[rVV10] Mn2FeCoAs8 [C2/m] (remark: doubtful: it includes the strain energy of another functional's geometry): E_mix (ref. MnFeAs4 and MnCoAs4, both P2/m) = 4.150 meV per atom